Within r2SCAN+U+rVV10, iron(IV) fluoride [P2<sub>1</sub>/c] is found to have a C11 of 34.8 GPa, a C12 of 14.8 GPa, a C13 of 18.8 GPa, a C22 of 58.4 GPa, a C23 of 41.0 GPa and a C33 of 62.4 GPa. 3R-niobium(IV) selenide was studied in r2SCAN+rVV10, where its Nb 4d orbital occupancy per atom equals 4.1, its Se 4p orbital occupancy per atom equals 4.3 and its occupied Se 4p band center relative to the Fermi level equals -3.05 eV. Sc2MgZr3 [Cmcm] was studied in r2SCAN, where its ΔH<sub>f</sub> equals 0.04 eV/atom. Sc<sub>4</sub>CS<sub>2</sub> [Cmmm] was studied in r2SCAN, where its reflectivity for light of wavelength 450 nm equals 31 %, its reflectivity for light of wavelength 550 nm equals 27 %, its reflectivity for light of wavelength 633 nm equals 33 % and its reflectivity for light of wavelength 650 nm equals 33 %.